We ran r2SCAN with HSE06 band edges on Ag on Si's site in β-Si3N4 (space group P63/m) (in the growth that favours it most, with chemical potentials relative to the elements of 0 eV for Ag and -1.6 eV for Si) (remark: not converged with the cell's size; not checked against measurements) and found that its charge-state +1 formation energy (E<sub>F</sub> at the VB maximum) is 8.49 eV, its charge-state 0 formation energy (E<sub>F</sub> at the VB maximum) is 8.91 eV, its charge-state -1 formation energy (E<sub>F</sub> at the VB maximum) is 10.22 eV, its charge-state -2 formation energy (E<sub>F</sub> at the VB maximum) is 12.46 eV and its formation energy with the Fermi level at midgap is 6.70 eV.

When a Pb<sub>Ge</sub> center in zinc-blende Ge<sub>0.5</sub>Si<sub>0.5</sub> (at the chemical-potential limit giving the lowest formation energy, Δμ(Pb) = 0 eV, Δμ(Ge) = 0 eV (elemental references)) is calculated with r2SCAN with HSE06 band edges (remark: not checked against measurements), the charge-state 0 formation energy (E<sub>F</sub> at the VB maximum) is 1.28 eV and the formation energy with the Fermi level at midgap is 1.28 eV.

When interstitial P in 1T-HfS2 (space group P-3m1) (with the pure elements as reservoirs) is calculated with DFT-HSE06 (remark: a lower state may be missing; not checked against measurements), the charge-state -1 formation energy (E<sub>F</sub> at the VB maximum) is 4.45 eV.

When a Zn<sub>i</sub> center in B<sub>4</sub>C (space group Cm, monoclinic) (under the most favourable growth conditions for the dopant, Δμ_Zn = 0 eV relative to the elemental phase) is calculated with r2SCAN with HSE06 band edges (remark: a lower state may be missing; not checked against measurements), the charge-state +2 formation energy (E<sub>F</sub> at the VB maximum) is 1.62 eV, the charge-state +1 formation energy (E<sub>F</sub> at the VB maximum) is 4.36 eV, the charge-state 0 formation energy (E<sub>F</sub> at the VB maximum) is 6.27 eV, the charge-state -1 formation energy (E<sub>F</sub> at the VB maximum) is 9.65 eV, the charge-state -2 formation energy (E<sub>F</sub> at the VB maximum) is 12.63 eV and the formation energy with the Fermi level at midgap is 5.42 eV.

When a Sn<sub>In</sub> center in ordered In<sub>0.75</sub>Al<sub>0.25</sub>As (space group P-43m, cubic) (chemically ordered alloy, growth conditions giving the lowest formation energy, Δμ(Sn) = -0.18 eV, Δμ(In) = -0.72 eV with respect to elemental Sn and In) is calculated with r2SCAN+rVV10 with HSE06 band edges (remark: not checked against measurements), the charge-state +1 formation energy (E<sub>F</sub> at the VB maximum) is -0.65 eV and the formation energy with the Fermi level at midgap is -0.13 eV.

When interstitial Ta in rutile SnO2 (space group P42/mnm) (with the pure elements as reservoirs) is calculated with DFT-HSE06 (remark: a lower state may be missing; a hybrid suits this metal reservoir poorly; not checked against measurements), the charge-state +3 formation energy (E<sub>F</sub> at the VB maximum) is -6.64 eV.

When a Sb<sub>S</sub> center in zinc-blende CdS (space group F-43m, cubic) (atoms exchanged with reservoirs of the pure elements) is calculated with DFT-HSE06 (remark: an unsure finite-size correction; not checked against measurements), the charge-state +5 formation energy (E<sub>F</sub> at the VB maximum) is 1.01 eV.

When an Al<sub>W</sub> center in tungstenite (WS<sub>2</sub>) (space group P6<sub>3</sub>/mmc, hexagonal) (at the chemical-potential limit giving the lowest formation energy, Δμ(Al) = -3.15 eV, Δμ(W) = -2.74 eV (elemental references)) is calculated with r2SCAN+rVV10 with HSE06 band edges (remark: a lower state may be missing; not checked against measurements), the charge-state 0 formation energy (E<sub>F</sub> at the VB maximum) is 3.40 eV, the charge-state -1 formation energy (E<sub>F</sub> at the VB maximum) is 3.78 eV and the formation energy with the Fermi level at midgap is 2.99 eV.

When a P<sub>N</sub> center in zinc-blende BN (at the chemical-potential limit giving the lowest formation energy, Δμ(P) = 0 eV, Δμ(N) = -1.67 eV (elemental references)) is calculated with r2SCAN with HSE06 band edges (remark: not converged with the cell's size; not checked against measurements), the charge-state +1 formation energy (E<sub>F</sub> at the VB maximum) is 4.76 eV, the charge-state 0 formation energy (E<sub>F</sub> at the VB maximum) is 5.47 eV and the formation energy with the Fermi level at midgap is 5.47 eV.

We ran r2SCAN with HSE06 band edges on a Zr<sub>Al</sub> center in alpha-Al<sub>2</sub>O<sub>3</sub> (space group R-3c, rhombohedral) (at the chemical-potential limit giving the lowest formation energy, Δμ(Zr) = -0.87 eV, Δμ(Al) = -0.49 eV (elemental references)) (remark: not checked against measurements) and found that its charge-state +1 formation energy (E<sub>F</sub> at the VB maximum) is -2.61 eV, its charge-state 0 formation energy (E<sub>F</sub> at the VB maximum) is 3.65 eV, its charge-state -1 formation energy (E<sub>F</sub> at the VB maximum) is 11.10 eV, its charge-state -2 formation energy (E<sub>F</sub> at the VB maximum) is 19.26 eV, its charge-state -3 formation energy (E<sub>F</sub> at the VB maximum) is 27.63 eV and its formation energy with the Fermi level at midgap is 1.44 eV.

We ran r2SCAN with HSE06 band edges on interstitial Ru in alpha-quartz GeO2 (space group P3121) (in the growth that favours it most, with chemical potentials relative to the elements of 0 eV for Ru) (remark: a lower state may be missing; not checked against measurements) and found that its charge-state +1 formation energy (E<sub>F</sub> at the VB maximum) is 0.91 eV and its charge-state 0 formation energy (E<sub>F</sub> at the VB maximum) is 4.54 eV.

When a La<sub>Zn</sub> center in ZnInGaO<sub>4</sub> (space group R3m, rhombohedral) (at the chemical-potential limit giving the lowest formation energy, Δμ(La) = -4.94 eV, Δμ(Zn) = -0.21 eV (elemental references)) is calculated with r2SCAN with HSE06 band edges (remark: not checked against measurements), the charge-state +1 formation energy (E<sub>F</sub> at the VB maximum) is -1.26 eV and the formation energy with the Fermi level at midgap is 0.25 eV.

We ran DFT-HSE06 on a F<sub>Ge</sub> center in Ge (atoms exchanged with reservoirs of the pure elements) (remark: an unsure finite-size correction; not converged with the cell's size; not checked against measurements) and found that its charge-state -1 formation energy (E<sub>F</sub> at the VB maximum) is 0.47 eV and its charge-state -2 formation energy (E<sub>F</sub> at the VB maximum) is 0.98 eV.

We ran r2SCAN with HSE06 band edges + a hydrogenic model with r2SCAN's band mass on a Cl<sub>O</sub> center in ZnO (at the chemical-potential limit giving the lowest formation energy, Δμ(Cl) = -2.07 eV, Δμ(O) = -3.28 eV (elemental references)) (remark: not converged with the cell's size; not checked against measurements) and found that its charge-state 0 formation energy (E<sub>F</sub> at the VB maximum) is 0.75 eV.

We ran r2SCAN with HSE06 band edges on an Au<sub>i</sub> center in 4H-SiC (under the most favourable growth conditions for the dopant, Δμ_Au = 0 eV relative to the elemental phase) (remark: a lower state may be missing; not checked against measurements) and found that its charge-state +1 formation energy (E<sub>F</sub> at the VB maximum) is 8.32 eV, its charge-state 0 formation energy (E<sub>F</sub> at the VB maximum) is 10.67 eV, its charge-state -1 formation energy (E<sub>F</sub> at the VB maximum) is 13.03 eV and its formation energy with the Fermi level at midgap is 9.89 eV.

We ran r2SCAN with HSE06 band edges on interstitial As in anatase TiO2 (space group I41/amd) (in the growth that favours it most, with chemical potentials relative to the elements of 0 eV for As) (remark: a lower state may be missing; an unsure finite-size correction; not checked against measurements) and found that its charge-state +5 formation energy (E<sub>F</sub> at the VB maximum) is -11.49 eV and its formation energy with the Fermi level at midgap is -2.41 eV.

When Cr on Hf's site in HfZrO4 (space group P21) (an ordered alloy, with the pure elements as reservoirs) is calculated with DFT-HSE06 (remark: a hybrid suits this metal reservoir poorly; not checked against measurements), the charge-state -2 formation energy (E<sub>F</sub> at the VB maximum) is 12.15 eV.

We ran r2SCAN+rVV10 with HSE06 band edges on an Y<sub>In</sub> center in InAs (at the chemical-potential limit giving the lowest formation energy, Δμ(Y) = -3.67 eV, Δμ(In) = -0.72 eV (elemental references)) (remark: not checked against measurements) and found that its charge-state 0 formation energy (E<sub>F</sub> at the VB maximum) is 1.70 eV and its formation energy with the Fermi level at midgap is 1.70 eV.

When an As<sub>Al</sub> center in MgAl<sub>2</sub>O<sub>4</sub> spinel (at the chemical-potential limit giving the lowest formation energy, Δμ(As) = 0 eV, Δμ(Al) = -5 eV (elemental references)) is calculated with r2SCAN with HSE06 band edges (remark: not checked against measurements), the charge-state +2 formation energy (E<sub>F</sub> at the VB maximum) is -4.66 eV, the charge-state +1 formation energy (E<sub>F</sub> at the VB maximum) is -0.85 eV, the charge-state 0 formation energy (E<sub>F</sub> at the VB maximum) is 2.51 eV, the charge-state -1 formation energy (E<sub>F</sub> at the VB maximum) is 8.75 eV, the charge-state -2 formation energy (E<sub>F</sub> at the VB maximum) is 14.75 eV and the formation energy with the Fermi level at midgap is 2.51 eV.

We ran r2SCAN+rVV10 with HSE06 band edges on a Ta<sub>i</sub> center in rhombohedral Sb<sub>2</sub>Te<sub>3</sub> (under the most favourable growth conditions for the dopant, Δμ_Ta = -0.84 eV relative to the elemental phase) (remark: an unsure finite-size correction; a lower state may be missing; not checked against measurements) and found that its charge-state +3 formation energy (E<sub>F</sub> at the VB maximum) is 2.08 eV, its charge-state +2 formation energy (E<sub>F</sub> at the VB maximum) is 2.28 eV, its charge-state +1 formation energy (E<sub>F</sub> at the VB maximum) is 2.56 eV, its charge-state 0 formation energy (E<sub>F</sub> at the VB maximum) is 2.85 eV, its charge-state -1 formation energy (E<sub>F</sub> at the VB maximum) is 3.23 eV and its formation energy with the Fermi level at midgap is 2.71 eV.

We ran r2SCAN+rVV10 with HSE06 band edges on Mn on Mo's site in 2H-MoS2 (space group P63/mmc) (in the growth that favours it most, with chemical potentials relative to the elements of -2.13 eV for Mn and -2.57 eV for Mo) (remark: a lower state may be missing; not checked against measurements) and found that its charge-state +1 formation energy (E<sub>F</sub> at the VB maximum) is 1.44 eV.

We ran r2SCAN with HSE06 band edges on an Ir<sub>Ga</sub> center in GaAs (at the chemical-potential limit giving the lowest formation energy, Δμ(Ir) = -0.69 eV, Δμ(Ga) = -0.42 eV (elemental references)) (remark: not checked against measurements) and found that its charge-state +2 formation energy (E<sub>F</sub> at the VB maximum) is 1.97 eV, its charge-state +1 formation energy (E<sub>F</sub> at the VB maximum) is 2.06 eV, its charge-state 0 formation energy (E<sub>F</sub> at the VB maximum) is 2.61 eV, its charge-state -1 formation energy (E<sub>F</sub> at the VB maximum) is 3.60 eV, its charge-state -2 formation energy (E<sub>F</sub> at the VB maximum) is 5.02 eV and its charge-state -3 formation energy (E<sub>F</sub> at the VB maximum) is 6.98 eV.

When As on In's site in zinc-blende InSb (space group F-43m) (with the pure elements as reservoirs) is calculated with DFT-HSE06 (remark: an unsure finite-size correction; not checked against measurements), the charge-state 0 formation energy (E<sub>F</sub> at the VB maximum) is 1.76 eV.

We ran DFT-HSE06 on a Ti<sub>i</sub> center in ferroelectric LiTaO<sub>3</sub> (space group R3c, rhombohedral) (atoms exchanged with reservoirs of the pure elements) (remark: a lower state may be missing; a hybrid suits this metal reservoir poorly; not checked against measurements) and found that its charge-state +2 formation energy (E<sub>F</sub> at the VB maximum) is -8.28 eV.

We ran DFT-HSE06 on interstitial P in 2H-MoTe2 (space group P63/mmc) (with the pure elements as reservoirs) (remark: a lower state may be missing; not converged with the cell's size; not checked against measurements) and found that its charge-state 0 formation energy (E<sub>F</sub> at the VB maximum) is 1.10 eV.

We ran DFT-HSE06 on a Fe<sub>i</sub> center in C (space group Fd-3m, cubic) (atoms exchanged with reservoirs of the pure elements) (remark: a lower state may be missing; a hybrid suits this metal reservoir poorly; not checked against measurements) and found that its charge-state -2 formation energy (E<sub>F</sub> at the VB maximum) is 23.74 eV.

We ran r2SCAN+rVV10 with HSE06 band edges on a Co<sub>i</sub> center in rhombohedral GeTe (under the most favourable growth conditions for the dopant, Δμ_Co = -0.57 eV relative to the elemental phase) (remark: a lower state may be missing; the defect may not keep this charge in a larger cell; not checked against measurements) and found that its charge-state -2 formation energy (E<sub>F</sub> at the VB maximum) is 3.22 eV.

We ran r2SCAN with HSE06 band edges on Si on Al's site in YAl3N4 (space group Cm) (an ordered alloy, on the 2a site with 4 N neighbours at a mean 1.96 Å, in the growth that favours it most, with chemical potentials relative to the elements of -0.15 eV for Si and -1.02 eV for Al) (remark: the host itself is unstable; the chemical potentials are unsure; not checked against measurements) and found that its charge-state +1 formation energy (E<sub>F</sub> at the VB maximum) is -2.40 eV, its charge-state -1 formation energy (E<sub>F</sub> at the VB maximum) is 4.85 eV and its formation energy with the Fermi level at midgap is -0.54 eV.

When a Co<sub>Pb</sub> center in tetragonal PbTiO<sub>3</sub> (space group P4mm, tetragonal) (at the chemical-potential limit giving the lowest formation energy, Δμ(Co) = 0 eV, Δμ(Pb) = -0.26 eV (elemental references)) is calculated with r2SCAN with HSE06 band edges (remark: not checked against measurements), the charge-state +1 formation energy (E<sub>F</sub> at the VB maximum) is -0.27 eV, the charge-state 0 formation energy (E<sub>F</sub> at the VB maximum) is 1.01 eV, the charge-state -1 formation energy (E<sub>F</sub> at the VB maximum) is 3.37 eV and the formation energy with the Fermi level at midgap is 1.01 eV.

When a Si<sub>Sc</sub> center in cubic Sc<sub>2</sub>O<sub>3</sub> (Wyckoff 24d, CN = 6 (O), d<sub>avg</sub> = 2.12 Å, optimal growth conditions for incorporation, μ_Si = μ_Si(element) + (0 eV), μ_Sc = μ_Sc(element) + (-2.7 eV)) is calculated with r2SCAN with HSE06 band edges (remark: not checked against measurements), the charge-state +1 formation energy (E<sub>F</sub> at the VB maximum) is -2.26 eV, the charge-state -1 formation energy (E<sub>F</sub> at the VB maximum) is 7.63 eV and the formation energy with the Fermi level at midgap is 0.59 eV.

We ran r2SCAN with HSE06 band edges on a Cu<sub>Be</sub> center in alpha-BeO (at the chemical-potential limit giving the lowest formation energy, Δμ(Cu) = -0.47 eV, Δμ(Be) = -4.85 eV (elemental references)) (remark: not checked against measurements) and found that its charge-state +2 formation energy (E<sub>F</sub> at the VB maximum) is -0.07 eV, its charge-state +1 formation energy (E<sub>F</sub> at the VB maximum) is 0.24 eV, its charge-state 0 formation energy (E<sub>F</sub> at the VB maximum) is 1.97 eV, its charge-state -1 formation energy (E<sub>F</sub> at the VB maximum) is 6.13 eV, its charge-state -2 formation energy (E<sub>F</sub> at the VB maximum) is 16.12 eV and its formation energy with the Fermi level at midgap is 1.35 eV.

We ran r2SCAN with HSE06 band edges on a Mo<sub>i</sub> center in zinc-blende BP (space group F-43m, cubic) (under the most favourable growth conditions for the dopant, Δμ_Mo = -0.75 eV relative to the elemental phase) (remark: a lower state may be missing; not checked against measurements) and found that its charge-state +1 formation energy (E<sub>F</sub> at the VB maximum) is 6.09 eV, its charge-state 0 formation energy (E<sub>F</sub> at the VB maximum) is 6.85 eV, its charge-state -1 formation energy (E<sub>F</sub> at the VB maximum) is 8.88 eV, its charge-state -2 formation energy (E<sub>F</sub> at the VB maximum) is 11.76 eV and its formation energy with the Fermi level at midgap is 6.85 eV.